DFT results

[RPBE] Pd at the Σ5 (001) twist boundary in face-centred cubic Cu, solute concentration at the boundary of 1 atom/0.64 nm² (remark: only its sign in r2SCAN was checked against measurements): free-surface minus interface segregation energy per solute atom (Rice-Wang, negative = embrittling), with the most stable site on either fracture surface = 0.16 eV